Simulation summary

## Na₂LaBiSe₂S₂ (P2/m, monoclinic)
LDA results
remark: doubtful: it includes the strain energy of another functional's geometry
formation energy referenced to the P2/m phases of Na₂LaBiS₄ and Na₂LaBiSe₄: 20.82 meV per atom